{"formula": "bixbyite diindium trioxide", "sg": "Ia-3", "case": "Pd(In), charge 0, spin 1/2, on the In site with 6 O at a mean 2.18 Å, about Ci symmetry, nucleus: In with 6 O at 2.12 to 2.23 Å, 3.81 Å from the atom with the most spin, mean of 2 alike", "xc": "DD-PBE0 on HSE06 geometries", "¹¹⁵In nuclear quadrupole coupling constant [MHz]": -120, "net spin within the atom's Voronoi cell [electrons]": 0.001}
{"formula": "gaseous SiHEt3", "case": "name: triethylsilane", "xc": "binary-encounter-Bethe (BEB) theory on Hartree-Fock orbitals with an ωB97M-V threshold", "remark": "this method missed its lab check", "maximum total electron ionization cross section σ_max [Å²]": 20.4}
{"formula": "α-cristobalite SiO2(101) slab with 4.9 single Si–OH groups per square nanometer of surface", "case": "reaction O-SiHCl2* + H2O → O-SiCl2(OH)* + H2 (co-reactant's ligand exchange; following O-H* + SiHCl3 → O-SiHCl2* + HCl; the grafted Si is bonded to one O of the surface), lateral cell size 1.63 nm²", "xc": "HSE06-D3(BJ)//r2SCAN+rVV10 with a ωB97M-V cluster correction", "remark": "r2SCAN+rVV10 missed its lab check on barriers", "activation energy E_a measured from the adsorbed state [eV]": 1.50, "transition-state energy relative to the separated reactants [eV]": 0.81, "activation barrier for the reverse reaction, starting from the adsorbed products [eV]": 2.04}
{"formula": "monoclinic gallium sesquioxide", "case": "nearest-neighbor Zn(Ga)–Fe(Ga) pair, charge 0, spin 2, on the Ga site with 4 O at a mean 1.84 Å and the Ga site with 6 O at a mean 2.00 Å, about C1 symmetry, nucleus: Zn with 4 O at 1.90 to 2.03 Å, part of the defect, 3.37 Å from the atom with the most spin", "xc": "HSE06", "⁶⁷Zn electric quadrupole coupling e²qQ/h [MHz]": 22.6, "electric field gradient asymmetry parameter": 0.32, "net spin within the atom's Voronoi cell [electrons]": 0.003, "integrated s spin density inside the atomic PAW sphere [electrons]": 0.002, "p-projected spin magnetization within the atom's PAW sphere [electrons]": 0.002, "d contribution to the site's PAW-sphere spin magnetisation [electrons]": -0.001}
{"formula": "amorphous In-Ga-Zn oxide (In:Ga:Zn = 1:3:6)", "case": "O atom (neighbours Ga at 1.85 Å (which has 3 O), Zn at 1.96 Å (4 O), In at 2.14 Å (5 O); 3.1 Å from the defect) at an O vacancy holding one H (charge 0; as H on metal; the missing O was bonded to 1 Ga and 3 Zn; nearest metals Zn at 1.6 Å, Ga at 1.8 Å, Zn at 2.2 Å, Zn at 2.7 Å and Zn at 3.5 Å)", "xc": "HSE06 on r2SCAN geometries", "remark": "a learned potential made the glass; this form is never the stable one in HSE06", "local s spin magnetization inside the PAW sphere [electrons]": 0.009, "p-projected spin density integrated over the atomic PAW sphere [electrons]": 0.068}
{"formula": "amorphous mixed oxide of indium, gallium and zinc in the atomic proportions 5:1:6", "case": "Ga atom (bonded to 4 O; 3.72 Å from the defect) at an O vacancy holding two H (charge 0; as two H on metals; the missing O was bonded to 4 Zn; nearest metals Zn at 1.9 Å, Zn at 1.9 Å, Zn at 1.9 Å, Zn at 2.2 Å and Ga at 3.5 Å)", "xc": "LAK on r2SCAN geometries", "remark": "such values missed their lab check; a learned potential made the glass", "⁷¹Ga C_Q [MHz]": -7.0}
{"formula": "A-type lanthanum sesquioxide", "case": "nearest-neighbor Zr(La)–Al(La) pair, charge 0, spin 1/2, about Cs symmetry, nucleus: Zr with 5 O at 2.05 to 2.34 Å and 1 Al at 3.12 Å, part of the defect and with the most spin", "xc": "PBEsol on HSE06 geometries", "remark": "hardly checked against measurements for such a metal; this charge is never the stable one; the orbital term is left out, and may be large; the isotropic part lacks core polarization", "axial hyperfine parameter b of ⁹¹Zr (defined by A∥ = a + 2b) [MHz]": -6.18}
{"formula": "Me3SiH on bare Cu(100)", "case": "adsorbed as the whole molecule, 0.99 per square nanometre", "xc": "r2SCAN+rVV10", "shortest H(adsorbate)-Cu(surface) bond length [Å]": 1.70, "largest change in Si-H bond length on adsorption [Å]": 0.048}
{"formula": "Rh(CH2CHCH2)3(g) + (3/2) CH3OH(g) = Rh(s) + 3 CH3CHCH2(g) + (3/2) HCHO(g)", "xc": "RPBE//rev-vdW-DF2", "remark": "this method missed its lab check, putting depositions too far uphill", "reaction energy without zero-point or thermal corrections [eV]": -0.76, "free energy of reaction, ΔG_r, at 200 °C and a partial pressure of 1 bar for each gas [eV]": -2.69, "free energy of reaction, ΔG_r, at 300 °C and a partial pressure of 1 bar for each gas [eV]": -3.06, "free energy of reaction, ΔG_r, at 400 °C and a partial pressure of 1 bar for each gas [eV]": -3.41}
{"formula": "amorphous HfO2 with a surface OH density of 6.7 nm⁻²", "case": "C atom (in a molecule with no bond to the surface; bonded to H and 2 C; one of 2 alike) of intact adsorbed thiophene, surface coverage 0.84 nm⁻²", "xc": "r2SCAN on r2SCAN+rVV10 geometries", "remark": "one small patch, and a learned potential made the glass", "Bader atomic charge q(C) in the electronic ground state [e]": 0.03, "Bader charge on C in the core-hole state, including the charge of the hole [e]": -1.23, "increase in the adsorbate's Bader electron population with the core hole (an overestimate of the charge transfer)": 0.11, "CLS_max − CLS_min for C 1s over like atoms (initial state) [eV]": 0.06}
{"formula": "wurtzite GaN", "sg": "P63mc", "case": "P on N's site next to a vacancy of N, charge -1, Cs symmetry, local vibrational mode: the 2nd highest of 3, in a phonon gap", "xc": "r2SCAN", "KE(defect P)/KE(mode)": 0.75, "kinetic energy fraction of the mode localized on the larger contributor of the 2 Ga neighbors at 2.24 Å from the defect P": 0.15, "lesser of the fractional contributions to the mode kinetic energy from the 2 Ga neighbours 2.24 Å away from the P of the defect": 0.07, "angle between the c axis and the displacement of the defect P atom [°]": 78}
{"formula": "gas-phase ligand-exchange TS for Pt(CH2CHCH2)2 + SiCl(CH3)3 → Pt(CH2CHCH2)Cl + Si(CH2CHCH2)(CH3)3", "case": "elementary reaction 1 of 2 in the spin-singlet route", "xc": "ωB97X-D3(BJ)", "absolute frequency of the imaginary mode [cm-1]": 84, "r_Pt–Si (extra reactant–reactant bond) [Å]": 2.63, "Pt-Si Mayer bond order (extra bond between the reactants)": 0.37, "Σq_Hirshfeld (atoms of reactant 1) [e]": 0.02}